Simulation summary

| Formula | Symmetry | System | Theory | CQ(⁶⁹Ga) [MHz] | net unpaired spin inside the atomic Voronoi polyhedron [electrons] |
|---|---|---|---|---|---|
| wurtzite GaN | P6₃mc, #186 | gallium vacancy (V_{Ga}), charge -2, spin 1/2, about Cs symmetry, nucleus: Ga with 4 N at 1.92 to 1.96 Å, 1.92 Å from the atom with the most spin, mean of 2 alike | r²SCAN on HSE06 geometries | 13.7 | -0.006 |